Computed values

DFT (LDA) run on BiSbSe₂Te (space group R3m) finished: elastic constant C33 = 60.66 GPa, elastic constant C44 = 39.57 GPa, polycrystalline Poisson's ratio ν (Hill average) = 0.247
SevenNet-0 (machine-learned potential) run on S₄SnTi (space group Imma), (1 1 0)-oriented surface, 10.2 Å slab finished: surface energy σ = 0.26 J/m²
DFT-PBEsol run on LiNbO3-type zinc metatitanate finished: atomic volume = 10.2 Å³ per atom
LDA (VWN) run on rhombohedral boron nitride, nanosheet, N = 2 layers finished: harmonic average of the effective mass of holes over crystal directions = 1.281 m0